Computed values

According to PET-OMat-S (machine-learned potential), the ScAgZn2 (110) surface in F-43m (4.5 Å film) has a surface energy of 0.98 J m-2.

At the vdW-DF2 level, the NbVMn2 (110) surface in P4/mmm (4.1 Å film) (remark: doubtful: it includes the strain energy of another functional's geometry) shows a surface energy of 2.09 J m-2.

According to r2SCAN meta-GGA, the ordered In0.5Al1.5NAs (11-20) surface in P3m1 (3.6 Å film) (remark: doubtful: it includes the strain energy of another functional's geometry) has a surface energy of 0.41 J m-2.

According to HSE06 hybrid DFT, the BaIr (11-20) surface in P6_3/mmc (10.9 Å film) (remark: doubtful: it includes the strain energy of another functional's geometry) has a surface energy of 0.62 J m-2.

According to r2SCAN meta-GGA, the ReGaSi (110) surface in P4/nmm (6.7 Å film) has a surface energy of 2.11 J m-2.

At the DFT (PBEsol) level, the (10-10) surface of RuRh2Ga3 in P-3m1 (3.7 Å film) shows a surface energy of 2.20 J m-2.

At the SevenNet-0 (machine-learned potential) level, the (11-20) surface of SrMgCu2Zn2 in P-3m1 (8.6 Å film) shows a surface energy of 0.70 J m-2.

According to rev-vdW-DF2, the ScTiP (101) surface in P4/nmm (13.1 Å film) (remark: doubtful: it includes the strain energy of another functional's geometry) has a surface energy of 2.31 J m-2.

At the revTPSS level, the CdSnCl6 (10-10) surface in R-3 (9.0 Å film) (remark: doubtful: it includes the strain energy of another functional's geometry) shows a surface energy of 0.10 J m-2.

At the DFT (PBEsol) level, the ordered TaW4.5Mo0.5 (10-10) surface in P-3m1 (3.9 Å film) shows a surface energy of 3.61 J m-2.

At the MACE-MPA-0 (machine-learned potential) level, the LaNi2In (11-20) surface in R-3m (8.8 Å film) shows a surface energy of 1.01 J m-2.

According to DFT (PBEsol), the rock-salt ThN (001) surface in Fm-3m (15.4 Å film) has a surface energy of 1.33 J m-2.